Simulation summary

Task: estimate the PBEsol result for CaCu₂SiS₄ (I-42m) ([100] axis strained uniaxially by +1.6%).
Answer: minimum optical phonon frequency ω_min at the Γ point (imaginary modes negative) 58.02 cm-1, mean clamped-ion dielectric constant 7.108 and static refractive index n(0) averaged over directions 2.666